Computed values

- N1 Ta1 Ti1 [#10], (1 1 1) facet: r²SCAN work function φ 4.1 eV
- Al5 As3 Se3 [#8], (1 0 1) facet: r²SCAN surface energy per unit area 0.7 J/m2
- In1 Pu2 [#194]: r²SCAN rigidity modulus 26 GPa, modulus of elasticity 66 GPa
- WPt2 [Immm], (110) surface: r²SCAN work function φ 5.3 eV